Calculated properties

HSE06 predicts that oxygen replacing nitrogen paired with a nitrogen vacancy (O_N–V_N) in wurtzite AlN (charge -1, spin 1/2, about Cs symmetry, nucleus: Al with 3 N at 1.92 to 1.93 Å and 1 Al at 2.61 Å, 2.61 Å from the atom with the most spin) (remark: the isotropic part lacks core polarization) has a ²⁷Al principal hyperfine constant A_ii (smallest in magnitude) of -36.3 MHz, an aluminum-27 A-tensor principal value ranked second by magnitude of -40.7 MHz and a largest-magnitude principal component of A(²⁷Al) of -44.6 MHz.

ωB97M-V//r2SCAN+rVV10 gives HF adsorbed on hydroxylated monoclinic HfO2(001), with 7.6 bridging OH per nm² (coverage 0.95 per nm², intact) (remark: not checked against measurements; at best metastable, as a reacted form is lower in r2SCAN+rVV10) an adsorbate binding energy E_b (more negative = stronger binding) of -0.70 eV.

RPBE at r2SCAN's lattice predicts that oxygen replacing nitrogen paired with a nitrogen vacancy (O_N–V_N) in beta-N4Si3 (P63/m) (defect charge -1, Cs point symmetry) has an interatomic distance d_O–Si from the defect O, averaged over 2 adjacent Si atoms of 1.661 Å.

HSE06 gives aluminum replacing lanthanum paired with interstitial hydrogen (Al_La–H_i) in hexagonal La2O3 (P-3m1) (lowest-energy structure taken separately for each charge) (remark: not checked against measurements) a thermodynamic transition level ε(+1/-1) relative to the valence band maximum at a hydrostatic volumetric strain of -1.5% of 3.599 eV, a thermodynamic transition level ε(+1/-1) relative to the valence band maximum at a hydrostatic volumetric strain of +1.5% of 3.598 eV, a thermodynamic transition level ε(+1/-1) relative to the valence band maximum under -2% biaxial strain in the (001) plane of 3.626 eV, a thermodynamic transition level ε(+1/-1) relative to the valence band maximum under +2% biaxial strain in the (001) plane of 3.493 eV, an ε(+1/-1) − E_VBM for the lowest-energy orientation under [100] uniaxial stress at -1% strain of 3.576 eV and an ε(+1/-1) − E_VBM for the lowest-energy orientation under [100] uniaxial stress at +1% strain of 3.587 eV.

harmonic transition-state theory on r2SCAN+rVV10//rev-vdW-DF2 predicts that surface decomposition of CH3CHCH* to CH3CCH* + H* on the Si termination of CoSi2(111) (remark: the same calculation in rev-vdW-DF2 missed its lab check on barriers) has a lg(k_fwd/s⁻¹) at 200 °C of 4.7, a lg(k_fwd/s⁻¹) at 300 °C of 6.2, a lg(k_fwd/s⁻¹) at 400 °C of 7.2 and a log10 k_b (s⁻¹ per site, unit coverages) at 300 °C of 3.8.

transition-state theory on optB88-vdW//r2SCAN+rVV10 predicts that the reaction N-H* + HfCl4 → N-HfCl3* + HCl on TiN(111) fully covered by NH groups sitting where the next N atoms would be (surface cell area 0.93 nm², p = 10 Pa) (remark: r2SCAN+rVV10 missed its lab check on sticking probabilities) has a log10 of net reaction events per site per second at 150 °C, disregarding competing reactions of 4.2, a log10 of net reaction events per site per second at 250 °C, disregarding competing reactions of 4.1, a log10 of net reaction events per site per second at 350 °C, disregarding competing reactions of 4.1 and a log10 of net reaction events per site per second at 450 °C, disregarding competing reactions of 4.0.

RPBE//rev-vdW-DF2 predicts that Al(N(CH3)2)3Cl(ads) on Al3Ta(110) (Al termination) (remark: the same calculation in rev-vdW-DF2 missed its lab check) has a formation energy w.r.t. Al(s) + CH4(g) + NH3(g) + HCl(g) + H2(g) of 4.48 eV.

PBE0-D3(BJ)/SMD//B3LYP-D4 predicts that the conversion of H2O and Ga(OH)2(NH2)(H2O) to NH3 and Ga(OH)3(H2O) in an aqueous medium (purely implicit solvation in pure water, undissociated molecules at 1 M) (remark: checked against only a few measurements) has a G(products) − G(reactants) at 25 °C of 43.1 kJ mol⁻¹.